DFT results

* Ba1 O3 (space group Aea2), at 10 GPa: r²SCAN V/N 14.6 Å3/atom
* Mg1 O3 Zn2 (space group P-4m2): r²SCAN V/N 11.8 Å3/atom
* Hf1 O6 Pb2 Zr1 (space group R3m): GGA-PBEsol formation energy per atom -2.55 eV/atom
* Al1 I4 Y1 (space group C2/m): rVV10 V/N 40.5 Å3/atom
* SrMoIr (space group P4/nmm): PBEsol+DMFT largest screened d-shell local moment in the paramagnetic phase 0.178 μ_B, largest instantaneous d-shell moment m_inst 1.785 μ_B, quasiparticle mass enhancement 1.100
* As1 In4 P2 Sb1 (space group P3m1), at 1 GPa: CHGNet 0.3.0 (machine-learned potential) (remark: without LO-TO splitting) ω_max(Γ) 230 cm⁻¹
* TiMo2Si2C5 (space group R3m): GGA-PBEsol bulk elastic modulus 216 GPa
* Nb2 Pd1 Si2 (space group Immm): HSE03 calculated VBM–CBM gap 0.00 eV
* SrRhGa (space group P4/nmm), -0.75% biaxial strain in the (001) plane: HISS DOS within ~0.2 eV of EF 0.142 states/eV per atom, strain energy Es 1.317 meV atom⁻¹, direction-averaged in-plane stress σip (positive for tension) -1.118 GPa
* Sr4Ga6O12Te (space group I-43m): MACE-MPA-0 (machine-learned potential) Voigt–Reuss–Hill shear modulus 19.15 GPa, aggregate Young's modulus Y (VRH) 52.26 GPa, elastic stiffness c11 83.33 GPa, elastic stiffness c12 54.70 GPa, elastic stiffness c44 23.27 GPa, ν (Hill average) 0.364
* O2 Sr1 Zn1 (space group R-3m): SevenNet-l3i5 (machine-learned potential) Voigt–Reuss–Hill shear modulus 14.75 GPa, aggregate Young's modulus Y (VRH) 40.94 GPa, elastic stiffness c11 77.65 GPa, elastic stiffness c12 31.34 GPa, elastic stiffness c13 48.16 GPa, elastic stiffness c33 191.3 GPa
* Cd3 S4 Se1 Zn2 (space group R3m), -1.5% strain along the [11-20] axis, no transverse cell relaxation: HSE lowest ω_opt(Γ) (< 0 if imaginary) 28.21 cm⁻¹